{"formula": "monoclinic HgCdGeTe₄", "sg": "C2, no. 5", "xc": "PET-MAD-S 1.6 (machine-learned potential)", "formation energy referenced to the I4̄2m phases of Hg₂GeTe₄ and Cd₂GeTe₄ [meV per atom]": 0.473}
{"formula": "CdHg3Ge2Te8", "sg": "C2", "xc": "r2SCAN+rVV10", "remark": "doubtful: it includes the strain energy of another functional's geometry", "formation energy referenced to the I4̄2m phases of Hg₂GeTe₄ and Cd₂GeTe₄ [meV per atom]": 0.614}